Within r²SCAN+rVV10, the reaction Hf-O + CH3OH → Hf-OCH3 + H-O of one molecule with one Hf-O bond in non-crystalline HfSiO4 (product state, one 1.87 Å Hf–O bond chosen for a low-energy product, attacked Hf bonded to 6 O, leaving O bonded to 2 Hf at 149° to the reacting bond) (remark: a learned potential made the glass; other bonds change too; the attacked bond doesn't fully break) is found to have a Hf–O distance for the scissile bond (attacked to departing atom) of 2.10 Å, a distance of the molecule's oxygen atom from the attacked hafnium atom of 1.99 Å, a distance d(O–H) between the molecule's O and the H being transferred of 3.54 Å and a distance between the leaving O and the transferred H of 0.97 Å.